First-principles data

- amorphous SiO2 (OSiMe3: 2.1 nm⁻², OH: 2.1 nm⁻²), Cl atom (bonded to Hf; Cl-Hf 2.34 Å; one of 2 alike) of intact adsorbed HfCl4, coverage 0.69 × 10¹⁴ cm⁻²: PBEsol ΔSCF on r²SCAN+rVV10 geometries (remark: its lab check passed, but had no case like this; one small patch, and a learned potential made the glass; the surface is metastable, as it has a lower form) Cl 2p3/2 binding energy (referenced to the vacuum level of the adsorbate-free surface, calibrated to one measured line) 203.62 eV
- hydroxylated monoclinic HfO2(-111) surface (2.3 terminal OH/nm², 2.3 bridging OH/nm²), Cl atom (bonded to Nb, and to Hf of the surface; Cl-Nb 2.51 Å, Cl-surface Hf 2.61 Å) of intact adsorbed NbCl5, coverage 0.76 × 10¹⁴ cm⁻²: HSE06 ΔSCF on r²SCAN+rVV10 geometries (remark: its lab check passed, but had no case like this; a bond of the surface opens) Cl 2p3/2 binding energy (referenced to the vacuum level of the adsorbate-free surface, calibrated to one measured line) 204.13 eV
- wurtzite gallium nitride (space group #186), Mn at the Ga position neighboring a F interstitial defect, charge -1, spin 2, about Cs symmetry, nucleus: Ga with 4 N at 1.96 to 2.01 Å and 1 F at 2.04 Å, 3.15 Å from the atom with the most spin, mean of 2 alike: HSE06 (remark: the isotropic part lacks core polarization) gallium-69 contact hyperfine constant 5.02 MHz, axial hyperfine coupling constant b of ⁶⁹Ga (with A∥ = a + 2b) 0.94 MHz
- a-In-Ga-O (cation ratio In:Ga = 1:1), O atom (bonded to 1 In and 2 Ga; 2.90 Å from the defect) at an O vacancy with one H 3.4 Å away (charge -1; as H on metal; the missing O was bonded to 3 In and 1 Ga; the metals nearest to the vacant site are In at 1.5 Å, In at 2.0 Å, Ga at 2.2 Å, In at 3.3 Å and Ga at 3.6 Å): HSE06 on r²SCAN geometries (remark: such values missed their lab check; a learned potential made the glass; metals trap two of the electrons, and in HSE06 such forms are almost never as stable as charge +1) electric quadrupole coupling constant C_Q of the O-17 nucleus 5.16 MHz
- bare Cu2O(111) surface, ordered monolayer of the carboxylic acid C7HF5O2 (R-COOH → RCOO* + H*, R = pentafluorophenyl, H* on a surface anion), 3.23 molecules per square nanometre, with 2 in the computational cell: rev-vdW-DF2 (remark: this kind of calculation missed its lab check; such tilts were far too large; a non-stoichiometric surface may be more stable; includes a rearrangement of the surface) tail tilt ⟨θ⟩ from the surface normal 38.5 degrees
- otherwise clean InP(110) surface, reaction AsH2C(CH3)3(g) + Cl* → AsHC(CH3)3* + HCl(g) (exchange with a surface group; the molecule's H atom bonds to the surface group's Cl atom, and the rest of the molecule stays on the surface) at a surface In atom, next to an H-covered P atom, in-plane cell area 1.47 nm²: ωB97M-V//r²SCAN+rVV10 (remark: not checked against measurements) adsorption energy of the reactant before it reacts (negative values mean binding) -1.10 eV, reaction energy ΔE, separated reactants → separated products 0.71 eV
- an N vacancy near the interface of Al2O3 on Al0.25Ga0.75N(0001), 4.0 Å into the Al0.25Ga0.75N from interface 1, the Ga face, (0001), of Al0.25Ga0.75N against Al2O3, total charge +1, reaction: the N vacancy + H2 → 2 H on its cations: HISS + transition-state theory with a kT/h prefactor (remark: one path at one site in one model; the H2 is bound to the site; not checked against measurements) decadic logarithm of the ZPVE-corrected rate constant of the reverse reaction in s⁻¹ at 125 °C -13.3, decadic logarithm of the ZPVE-corrected rate constant of the reverse reaction in s⁻¹ at 400 °C -2.4
- beta-Ga2O3 (space group C2/m), Fe on Ga's site next to Ge on Ga's site, in its lowest form at each charge: HSE06 (remark: the pair may not be bound; the supercell may bias an open shell's anisotropy; not checked against measurements) shift of the defect formation energy on -1.5% hydrostatic volume change, q = +2, Fermi level pinned at the valence band maximum -25 meV, shift of the defect formation energy on +1.5% hydrostatic volume change, q = +2, Fermi level pinned at the valence band maximum 21 meV, formation enthalpy change of the defect in charge state +2 with -2% equibiaxial strain in the (001) plane, Fermi energy at the valence-band edge -75 meV, formation enthalpy change of the defect in charge state +2 with +2% equibiaxial strain in the (001) plane, Fermi energy at the valence-band edge 246 meV, ΔE_f (q = +2, E_F = E_VBM) at -1% strain under uniaxial stress along [100] -34 meV, ΔE_f (q = +2, E_F = E_VBM) at +1% strain under uniaxial stress along [100] 33 meV
- amorphous In-Zn oxide (In:Zn = 5:1), metal with a share of the trapped electrons at interstitial H (charge -1; with two electrons trapped on metals): LAK on r²SCAN geometries (remark: such values missed their lab check, which had only other elements; a learned potential made the glass; most sites may ionize in a larger cell; some sites aren't minima in HSE06; most sites include a lasting rearrangement of the glass; most sites are probably less stable than at charge +1) average absolute ¹¹⁵In quadrupole coupling constant C_Q over 44 sites occupied by In 261 MHz, lowest absolute value of C_Q(¹¹⁵In) across 44 sites occupied by indium 91 MHz, magnitude of the ¹¹⁵In NQCC C_Q, highest of 44 In-occupied sites 435 MHz, standard deviation (1σ) of the magnitude of the ¹¹⁵In quadrupolar coupling constant C_Q over 44 In sites 92 MHz, mean absolute nuclear quadrupole coupling constant C_Q of indium-115 across the 13 sites with 3 bonded oxygen neighbours 348 MHz, mean absolute nuclear quadrupole coupling constant C_Q of indium-115 across the 17 sites with 4 bonded oxygen neighbours 209 MHz
- glassy GeS2, one HCl molecule, at rest in the deepest energy well of a single cell, centered 3.38 Å from the closest atom of the undisturbed matrix, with a closest contact of 2.23 Å between H and S: r²SCAN+rVV10 (remark: a learned potential made the glass; for the intact gas, which may also react with the glass) net Bader charge on the molecule -0.05 e, bond length r of the molecule 1.310 angstrom, greatest distance moved by any atom of the glass 0.11 angstrom, ΔE_strain of the amorphous host 0.02 eV
- bare AlN(10-10) surface, surface Al atom (bonded to 3 N, and to I of the adsorbate; level with the adsorbate-free surface's top heavy atom) beside reacted SiH2I2 (split into H2ISi (on Al and N) and I (on Al)), coverage 1.08 × 10¹⁴ cm⁻²: r²SCAN+rVV10 (remark: other products may be lower) shortest Al–N bond length 1.85 angstrom, longest Al–N bond length 1.97 angstrom, interatomic distance of the Al-I bond (substrate to adsorbate) 2.60 angstrom
- diffusion of the pair of substitutional Sb and a vacancy on Si sites along the (112)[1-10] symmetric tilt grain boundary in C11b WSi2: PBEsol (remark: not checked against measurements) point-defect segregation energy from bulk WSi2 (negative if exothermic) -3.21 eV
- bare Si(001) slab with the (2×1) reconstruction, band of the scissor of GeH2 bonded to two Ge (mixed with the scissor of GeH2 bonded to Ge; one mode per cell) at the reacting site after the step Ge2H6(g) → Ge2H5* + H* (at the two atoms of one dimer (bare Si and bare Ge)), cell covering 2.4 square nanometres: r²SCAN+rVV10 (remark: not checked against measurements; the product may have lower forms) infrared band strength per cell for out-of-plane polarisation 43 km/mol
- gaseous YCl2(OSiMe3), name: dichloro(trimethylsiloxo)yttrium: ωB97M-V//ωB97X-D3(BJ) contribution of carbon 2p atomic orbitals to the molecular orbital that loses an electron on vertical ionization 49 %, contribution of oxygen 2p atomic orbitals to the molecular orbital that loses an electron on vertical ionization 29 %, contribution of silicon 3p atomic orbitals to the molecular orbital that loses an electron on vertical ionization 6 %, contribution of hydrogen 1s atomic orbitals to the molecular orbital that loses an electron on vertical ionization 5 %, r.m.s. radius of the orbital that loses an electron on vertical ionisation 2.1 angstrom
- molybdenum (Mo) (space group #229), freestanding 1.18 nm thick membrane with (111) surface orientation, made, 13 atomic planes, ordered array of 5.8 H adatoms per nm² on the upper surface: PBEsol on rescaled r²SCAN geometries density of states at the Fermi energy per conductor atom 0.689 states/(eV atom)
- dimolybdenum carbide (Mo2C) (space group #60), ζ-Fe2N type, a < c < b, tensile σ along [001] only, all other stress components zero: r2SCAN (remark: not checked against measurements; approximate; only a few wavevectors were tested) σ_true at first loss of stability (by phonon softening) 34.6 GPa, tensile engineering strain at first instability 14.2 %
- Pt(CH3)2(CO)2 + N2H4 → Pt(CH3)2(NH2)2(CO)2 (gas phase, oxidative addition): r²SCAN-D4//ωB97X-D3(BJ) (remark: the same calculation in ωB97M-V missed its lab check on transition metals' reaction enthalpies) ΔH of reaction at 298 K 33.1 kJ mol⁻¹
- unsupported 6-cation-layer Hf0.5Zr0.5O2 (100) slab cleaved from the antipolar Pbca phase, Miller indices referred to a 10.0 × 5.2 × 5.1 Å cell, alternating Hf and Zr planes, 1 HCl adsorbed per 27 Å² cell on each surface: LDA on r²SCAN+rVV10 geometries (remark: not checked against measurements) surface energy (mean of both faces, relative to the crystal and free HCl at 0 K) 0.65 J/m², formation energy relative to monoclinic P21/c bulk and gas-phase HCl at 0 K 204.8 meV per cation, total energy of the corresponding bulk phase relative to the bulk m-phase (P21/c) 26.8 meV per cation
- 4H-silicon carbide, Mg at the Si position neighboring a F interstitial defect, 4H polytype, charge -1, on the Si site with 4 C at 1.88 to 1.89 Å, atom: F with 1 C at 1.44 Å and 1 Mg at 1.77 Å, part of the defect: r2SCAN ground-state partial charge on fluorine from Bader analysis -0.75 e
- amorphous In-Zn oxide (In:Zn = 1:3), Zn atom (neighbours O at 1.93, 1.96 and 1.96 Å; H at 1.84 Å; nearest metal In at 3.09 Å; 1.84 Å from the defect) at an O vacancy holding one H (charge +1; as H on metal; the missing O was bonded to 1 In and 3 Zn; nearest metals In at 1.8 Å, Zn at 2.1 Å, Zn at 2.2 Å, Zn at 2.2 Å and In at 3.3 Å): r²SCAN ΔSCF (remark: not checked against measurements; a learned potential made the glass; without the cell's charged background, about 0.2 eV higher per unit of positive charge) E_B(Zn 2p) − ⟨E_B(Zn 2p, defect-free film)⟩ 0.22 eV
- amorphous In-Ga-Zn-O (In:Ga:Zn = 3:1:2), O atom (neighbours Ga at 1.94 Å (which has 4 O), In at 2.22 Å (5 O), In at 2.22 Å (5 O), In at 2.30 Å (6 O); 1.67 Å from the defect) at an O vacancy (charge +2; the missing O was bonded to 2 In, 1 Ga and 1 Zn; nearest metals In at 2.0 Å, Ga at 2.1 Å, In at 2.6 Å, Zn at 2.8 Å and Zn at 3.2 Å), 1 eV broadening applied, energy calibrant: measured ZnO peak: r²SCAN with a full core hole (remark: not checked against measurements; a learned potential made the glass; includes a lasting rearrangement of the glass) O K-edge XAS peak cross-section (1st of 2 peaks) 1.23 Mb, O K-edge XAS peak cross-section (peak 2 of 2) 0.70 Mb
- CH3CC adsorbed on Ru/Si-terminated CsCl-type RuSi(110) precovered with 14.4 Si per nm², 0.97 nm² of surface per periodic cell: rev-vdW-DF2 (remark: this method missed its lab check on clean surfaces) formation energy relative to CH4(g) and H2(g) 3.57 eV, change in adsorption energy relative to the clean surface (positive = weaker binding) 0.03 eV
- α-alumina, Tc at the Al position, charge state +3, total spin 1/2, approximate point group C1: HSE06 summed spin population Σρ(Al) 0.02 electrons, summed spin population Σρ(O) 0.22 electrons, summed spin population Σρ(Tc) 0.76 electrons
- amorphous In-Zn oxide (In:Zn = 1:5), In atom (with a share of the trapped electrons; neighbours O at 2.03, 2.26, 2.27 and 2.37 Å; nearest metal Zn at 2.72 Å; 5.41 Å from the defect) at interstitial H (charge -1; as a hydroxyl; nearest metals Zn at 2.4 Å, Zn at 2.4 Å, Zn at 2.6 Å, Zn at 2.8 Å and In at 2.9 Å): r2SCAN (remark: such values missed their lab check, which had only other elements; a learned potential made the glass; it may ionize in a larger cell; metals trap two of the electrons, and in HSE06 such forms are almost never as stable as charge +1) C_Q(¹¹⁵In) -346 MHz, EFG tensor asymmetry 0.32